First-principles data

| formula | symmetry | system | method | remark | result |
|---|---|---|---|---|---|
| cubic magnesium oxide (MgO) | Fm-3m | in shear on (001) along [110], other stresses relaxed | RPBE | the same calculation in r2SCAN missed its lab check | theoretical shear strength at the first true-stress peak 20.5 GPa |
| ScAl7N8 | Cm | Ru on Sc's site, an ordered alloy | r2SCAN with HSE06 band edges | such peaks were too low in GaN | PL peak position for radiative hole capture by the 0 charge state 2.53 eV |